{"formula": "amorphous phase of In-Ga-Zn-O with 1:3:2 cation stoichiometry", "case": "Ga atom (bonded to 4 O; 2.34 Å from the defect) at interstitial H (charge -1; as a hydroxyl; nearest metals Ga at 2.3 Å, Zn at 2.5 Å, Ga at 2.8 Å, Zn at 2.8 Å and Ga at 2.9 Å)", "xc": "LAK on r2SCAN geometries", "remark": "such values missed their lab check; a learned potential made the glass; metals trap two of the electrons, and in HSE06 such forms are almost never as stable as charge +1", "⁷¹Ga NMR quadrupolar coupling parameter C_Q [MHz]": 19.9}
{"formula": "α-silicon nitride", "sg": "P31c", "case": "B at an interstitial site (B_i)", "xc": "DFT-r2SCAN", "remark": "the spin is unsure; a lower state may be missing; the guest may have taken a host atom's site", "number of unpaired electrons in the +1 charge state": 0.0}
{"formula": "gas-phase electron-impact dissociative ionization ReOF3 + e⁻ → F⁺ + ReOF2 + 2e⁻", "xc": "CCSD(T)//ωB97X-D3(BJ)", "remark": "not checked against measurements", "thermochemical onset at 0 K [eV]": 21.31}
{"formula": "hydroxylated monoclinic ZrO2(-111) with 4.5×10¹⁴ cm⁻² bridging OH groups", "case": "reaction O-H* + AlMe2Cl → O-AlMeCl* + CH4 (first ligand exchange), 1.33 nm² surface cell", "xc": "r2SCAN+rVV10", "Al-O bond length of the newly formed bond in the product [Å]": 1.73}
{"formula": "structurally amorphous Rh65N35", "case": "static configuration from a melt quench", "xc": "r2SCAN + Kubo-Greenwood on PBEsol geometries", "remark": "this method missed its lab check on glasses; some light atoms bonded to each other; partly a metal with trapped N2 molecules; not fully relaxed; a learned potential made the glass", "residual (temperature-independent) part of the resistivity [micro-ohm cm]": 161}
{"formula": "P42/nmc tetragonal HfO2, Sr on 3.12% of cation sites, compensating O vacancies on 1.56% of O sites", "case": "in-plane lattice fixed to the polar phase's (111) plane at -3% biaxial strain, most stable orientation of this phase, one Hf31SrO63 special quasirandom structure", "xc": "DFT (LDA)", "remark": "the same calculation in r2SCAN+rVV10 missed its lab check; the tetragonal cell is distorted, and is tetragonal only on average", "orientationally averaged static dielectric constant, clamped cell": 22.8, "static κ normal to the film at fixed strain, fourfold axis about 55° off the film normal": 20.0, "smallest principal value of εr^S (static)": 17.9, "middle principal static relative permittivity at fixed strain": 21.6, "largest principal static dielectric constant at fixed strain": 28.8}
{"formula": "gas-phase reaction BiEt2 → BiEt + Et", "xc": "ωB97M-V//PBE0-D3(BJ)", "remark": "not checked against measurements", "bond dissociation enthalpy (BDE) at 298 K [kJ mol⁻¹]": 155.0, "reaction Gibbs free energy at 298 K and 1 bar [kJ mol⁻¹]": 101, "reaction Gibbs free energy at 500 K and 1 bar [kJ mol⁻¹]": 63, "reaction Gibbs free energy at 700 K and 1 bar [kJ mol⁻¹]": 25}
{"formula": "B3 aluminum arsenide", "case": "H–C complex (H_i–C_As), most stable geometry for each charge state", "xc": "DD-r2SCAN", "remark": "not checked against measurements", "V_rel (q = 0) [Å3]": -13.5, "rate of change of formation energy with (001) in-plane biaxial tensile strain at charge 0 [meV/%]": 69, "minimum ∂E_form/∂ε over orientations, uniaxial tension along [110] with lateral relaxation, charge state 0 [meV/%]": 9, "strain derivative of the defect formation energy for uniaxial stress along [110] (tensile strain positive), charge state 0, maximum over defect orientations [meV/%]": 59}
{"formula": "gas-phase reaction FeI → Fe + I", "xc": "PBE0-D3(BJ)", "remark": "a ground state's spin is unsure", "bond dissociation enthalpy (BDE) at 298 K [kJ mol⁻¹]": 224.8, "molar reaction entropy Δ_rS_m at 298 K and 1 bar [J/(mol K)]": 93}
{"formula": "a-ZrO2/a-Al2O3 heterojunction", "case": "interface #1", "xc": "DFT-HSE06", "remark": "one small model of the interface; this method missed its lab check", "VBM of a-ZrO2 referenced to the VBM of a-Al2O3 [eV]": 0.05, "CB offset for electrons in a-ZrO2 at the a-Al2O3 barrier, EC(a-Al2O3) − EC(a-ZrO2) [eV]": 0.32}
{"formula": "reaction TiHCpCl2* → TiCpCl2* + H* on Al-terminated γ-TiAl(110)", "xc": "harmonic transition-state theory on r2SCAN+rVV10//rev-vdW-DF2", "remark": "the same calculation in rev-vdW-DF2 missed its lab check on barriers; the energy of spin polarization is rev-vdW-DF2's; no saddle was found on the path; the slab's lower magnetic state isn't used", "lg(k_fwd/s⁻¹) at 200 °C": 12.9, "lg(k_fwd/s⁻¹) at 300 °C": 13.0, "lg(k_fwd/s⁻¹) at 400 °C": 13.1, "log10 of the reverse reaction rate per site in s⁻¹ at unit coverages and 300 °C": 11.0}
{"formula": "RP Sr5Ti4O13", "case": "(001) film at +0.5% biaxial strain, space group Ccc2, the ideal Ruddlesden-Popper cell's axes a ≤ b, single domain at 0 K and fixed strain", "xc": "r2SCAN+rVV10 with PBEsol's Born charges and ε∞", "remark": "this method missed its lab check; functionals disagree on whether it's polar; the cell is polar, so this may be a frozen ferroelectric's response; its symmetry isn't settled", "Tr(ε_static)/3": 468, "static k value in the film thickness direction": 45.0, "static relative permittivity along the a axis": 680, "b-axis static dielectric constant": 680, "zero-frequency relative permittivity for E ∥ c": 45.0}
{"formula": "LiTaO3", "sg": "R3c", "case": "LiNbO3-type structure, in compression along [0001], other stresses relaxed", "xc": "DFT-r2SCAN", "compressive Cauchy stress at a compressive strain of 12% [GPa]": 28.4}
{"formula": "otherwise hydrogen-covered silicon (110) face", "case": "band of the bend of SiH bonded to three Si (4 modes per cell) at the reacting site before the step SiH2Cl2(g) → SiHCl2* + H* (at two bonded surface atoms (bare Si and bare Si)), cell area 1.3 nm²", "xc": "DFT-PBEsol", "remark": "not checked against measurements", "IIR per cell (E ⊥ surface) [km/mol]": 1.6}
{"formula": "the intermediate in the aqueous cleavage of the Si-F bond of SiH2(SiH3)-F (a cluster model of silicon after a halogen's etch) by OH⁻", "case": "3 further explicit waters, etchant at 1 mol/L, associative path; at this point: adduct", "xc": "ωB97M-V/SMD//B3LYP-D4", "Wiberg bond order (WBO) of the silicon–fluorine bond to the leaving group": 0.35, "IAO atomic charge at the Si centre [e]": 0.92, "intrinsic atomic orbital (IAO) charge of the departing fluorine [e]": -0.68, "Wiberg bond order (WBO) of the new silicon–oxygen bond": 0.52}
{"formula": "atomic B on the Al-terminated θ-CuAl2(001) surface", "case": "1.4 B atoms per nm², energetically preferred site", "xc": "BEEF-vdW on rescaled rev-vdW-DF2 geometries", "remark": "the same calculation in rev-vdW-DF2 missed its lab check on pure metals", "reaction energy ΔE of BH3(g) → B(ads) + 3/2 H2(g) (ΔE < 0 exothermic) [eV]": -0.01}